DFT results

| Crystal | Symmetry | System | Theory | Remark | Result |
|---|---|---|---|---|---|
| Zr2ScLuO7 | Imma, orthorhombic | - | GGA-PBEsol | - | heat of formation -3.39 eV per atom |
| AlGaNP | P3m1, trigonal | - | SCAN | doubtful: it includes the strain energy of another functional's geometry | heat of formation -0.56 eV per atom |
| Gd2SeP | R-3m, rhombohedral | ε_biax = +1.5% in the (0001) plane | GGA-PBE | - | magnetic moment 0.00 Bohr magnetons per atom |
| SnBa2GeS4 | - | ultrathin sheet | DFT-LDA | - | hole eff. mass (directional harmonic avg.) 0.309 m_0 |